{"compound": "methyl-terminated OSG (SiCOH) with Me/Si ≈ 0.67 (Si₂₇C₁₈O₄₅H₅₄ cell)", "system": "one HF molecule", "method": "rev-vdW-DF2 on r²SCAN+rVV10 geometries", "remark": "not checked against measurements; the glass is a bond-switching model; in some cells what the saddle joins is unconfirmed, or a lower path may be missing, or the top is approximate, as no saddle converged, or the gas only turns or shifts at the saddle, or one of the path's saddles is unconfirmed, so the barrier may be too low", "barrier to permeation (highest point of the easiest path through the glass, relative to the free gas, median over 5 cells) [eV]": -0.15, "barrier to diffusion (highest point of the easiest path through the glass, relative to the lowest site, median over 5 cells) [eV]": 0.41}
{"compound": "amorphous SiO₂ (densified)", "system": "one NO molecule, single-cell bottleneck, ring: 8 Si + 8 O, centre to nearest atom of unperturbed glass: 1.93 Å, shortest contact: O–O 2.39 Å", "method": "r²SCAN+rVV10", "remark": "not checked against measurements; the glass is a bond-switching model; the search can miss sites where the gas takes an electron or reacts", "barrier to permeation (highest point of the easiest path through the glass, relative to the free gas) [eV]": 0.90, "barrier to diffusion (highest point of the easiest path through the glass, relative to the lowest site) [eV]": 1.27, "zero-point correction to the barrier to permeation [eV]": 0.06}